First-principles data

| compound | system | functional | remark | result |
|---|---|---|---|---|
| methylated amorphous SiO2 (a model of SiOCH), with 2.8 Si-CH3 and 1.4 OH per nm² | MoO2Cl2 adsorbed on a full inhibitor layer of (dimethylamino)trimethylsilane (bound by SiMe3(NMe2) + H* → SiC3H9* + C2H7N; 0.7 per nm²), 1.45 nm² cell, gas at 10 Pa | transition-state theory on r2SCAN+rVV10 | not checked against measurements; one patch of a glass that a learned potential made; the slab may have a lower form; with estimated vibrations | lg θeq for molecular adsorption at 400 °C, with no reactions considered -9.8 |
| TiN(111), with a full layer of O in the places of the next N, and H on one O in three, carrying the product of O-H* + RuO4 → O* and (RuO4·H)* | H2 adsorbed, 0.93 nm² cell, gas at 10 Pa | transition-state theory on optB88-vdW//r2SCAN+rVV10 | not checked against measurements; a structure isn't fully relaxed; includes a rearrangement of the surface; the adsorbed molecule has a nearly broken bond; the reference surface relaxed to a lower form | lg θeq for molecular adsorption at 250 °C, with no reactions considered -2.3 |
| amorphous Si3N4 with 4.3 NH2 and 4.3 NH per nm² | Co(CO)3(NO) adsorbed, 1.16 nm² cell, gas at 10 Pa | transition-state theory on rev-vdW-DF2//r2SCAN+rVV10 | not checked against measurements; one patch of a glass that a learned potential made; the reference surface relaxed to a lower form; the slab has a lower form | lg θeq for molecular adsorption at 250 °C, with no reactions considered -9.6 |
| bare Ru(0001) | (cyclopentadienyl)trimethoxohafnium adsorbed, 1.01 nm² cell, gas at 10 Pa | transition-state theory on optB88-vdW//r2SCAN+rVV10 | not checked against measurements | lg θeq for molecular adsorption at 250 °C, with no reactions considered 0.0 |
| amorphous MoO3 with 4.1 OH per nm² (a model of molybdenum's native oxide) | RuO4 adsorbed, 1.46 nm² cell, gas at 10 Pa | transition-state theory on optB88-vdW//r2SCAN+rVV10 | not checked against measurements; one patch of a glass that a learned potential made | lg θeq for molecular adsorption at 250 °C, with no reactions considered -7.2 |
| amorphous WO3 with 4.1 OH per nm² (a model of tungsten's native oxide), carrying the product of Mo(CO)6 → Mo(CO)5* + CO | H2 adsorbed, lateral cell area 1.46 nm², under 10 Pa of gas | transition-state theory on r2SCAN+rVV10 | not checked against measurements; one patch of a glass that a learned potential made; the precursor's own reaction is doubtful | lg θeq for molecular adsorption at 250 °C, with no reactions considered -7.5 |
| pristine Mo(110) | bis(tert-butylimido)bis(dimethylamido)molybdenum adsorbed on a full inhibitor layer of ethanol (bound by EtOH → C2H5O* + ½ H2; 5.9 per nm²), lateral cell area 1.54 nm², under 10 Pa of gas | transition-state theory on rev-vdW-DF2//r2SCAN+rVV10 | not checked against measurements; with estimated vibrations | lg θeq for molecular adsorption at 250 °C, with no reactions considered -10.4 |
| bare Cu(111) | bis(ethylcyclopentadienyl)ruthenium adsorbed on a full inhibitor layer of methanethiol (bound by MeSH → CH3S* + ½ H2; 6.1 per nm²), less one molecule per cell,, 1.48 nm² cell, gas at 10 Pa | transition-state theory on r2SCAN+rVV10 | not checked against measurements; the inhibitors move aside, over an unknown barrier; with estimated vibrations | lg θeq for molecular adsorption at 250 °C, with no reactions considered -6.5 |